Calculated properties

## K2PO3F (Pnma), neutral K vacancy (8-fold site), 28-atom cell
r²SCAN results
net spin magnetization integrated over the cell: 1 μB
highest spin magnetic moment among all atomic sites: 0.139 μB

## ordered In0.5Al0.5N (P3m1, No. 156), neutral point defect N_i, calculated in a cell of 36 atoms
DFT-LDA results
net spin magnetization integrated over the cell: 1 μB
highest spin magnetic moment among all atomic sites: 0.625 μB

## barium aluminum tantalum oxide Ba2AlTaO6 (P4/mmm, No. 123), point defect Si_Al, site fraction 1/4
GGA-PBE results
remark: doubtful
net spin magnetization integrated over the cell: 0.110 μB
highest spin magnetic moment among all atomic sites: 0.022 μB

## LiNaGeTeO6 (R3, No. 146), point defect In_Ge, site fraction 1/4
r²SCAN results
net spin magnetization integrated over the cell: 0.999 μB
highest spin magnetic moment among all atomic sites: 0.117 μB

## ordered Ge1.5Si1.5N4 (P-6, No. 174), point defect Sb_Ge, 16.7% Sb-doped
PBEsol+D3(BJ) results
remark: doubtful
net spin magnetization integrated over the cell: 0.327 μB
highest spin magnetic moment among all atomic sites: 0.057 μB

## periclase (MgO), neutral point defect H_i, calculated in a cell of 54 atoms
mBJ results
net spin magnetization integrated over the cell: 1 μB
highest spin magnetic moment among all atomic sites: 0.402 μB

## BiLi2AsO6 (R3, No. 146), point defect Si_As, site fraction 1/4
GGA-PBEsol results
net spin magnetization integrated over the cell: 0.999 μB
highest spin magnetic moment among all atomic sites: 0.136 μB

## barium zirconium tin oxide Ba2ZrSnO6 (P4/mmm, No. 123), point defect N_O (next to 2 Sn), 16.7% N-doped
DFT-LDA results
net spin magnetization integrated over the cell: 1 μB
highest spin magnetic moment among all atomic sites: 0.649 μB

## orthorhombic HgO, point defect P_O, site fraction 1/16
rVV10 results
net spin magnetization integrated over the cell: 1 μB
highest spin magnetic moment among all atomic sites: 0.271 μB

## manganese selenide MnSe (P-3m1, No. 164), neutral point defect O_i, calculated in a cell of 36 atoms
GGA-PBEsol results
remark: doubtful: the moment doesn't fit the electron count, so bands are partly filled on this k-mesh
net spin magnetization integrated over the cell: 0.664 μB
highest spin magnetic moment among all atomic sites: 3.916 μB

## Mg2GeSiO6 (R3), neutral Ge vacancy, 40-atom cell
GGA-PBEsol results
net spin magnetization integrated over the cell: 4.001 μB
highest spin magnetic moment among all atomic sites: 0.466 μB

## B1 PbTe, neutral point defect V_Pb, calculated in a cell of 32 atoms
GGA-PBEsol results
remark: doubtful: the moment doesn't fit the electron count, so bands are partly filled on this k-mesh
net spin magnetization integrated over the cell: 0.963 μB
highest spin magnetic moment among all atomic sites: 0.053 μB

## chromium vanadium oxide CrVO3 (R32, No. 155), point defect Pt_Cr, site fraction 1/8
GGA-PBE results
net spin magnetization integrated over the cell: 2.047 μB
highest spin magnetic moment among all atomic sites: 2.220 μB

## ordered Sr0.5Ca0.5Au2O4 (I-4, No. 82), point defect Cl_O (site 2 of 2), 6.25% Cl-doped
SCAN results
net spin magnetization integrated over the cell: 1 μB
highest spin magnetic moment among all atomic sites: 0.260 μB

## ordered W0.75Mo0.25Se1.5Te0.5 (Pmm2, No. 25), point defect As_Se (site 3 of 3), site fraction 1/12
PBE+D3(BJ) results
remark: doubtful: the moment doesn't fit the electron count, so bands are partly filled on this k-mesh
net spin magnetization integrated over the cell: 0.585 μB
highest spin magnetic moment among all atomic sites: 0.099 μB

## titanium oxide TiO2 (Pnma, No. 62), vanadium atom occupying a Ti lattice site, site fraction 1/8
GGA-PBEsol results
net spin magnetization integrated over the cell: 1 μB
highest spin magnetic moment among all atomic sites: 0.950 μB